theta-alumina, O vacancy defect, q = -1, S = 1/2, 3-fold coordinated O site with a mean Al–O distance of 1.79 Å, approximate Cs symmetry; r2SCAN on HSE06 geometries; net spin on all the Al atoms: 0.69 electrons; net spin on all the O atoms: 0.32 electrons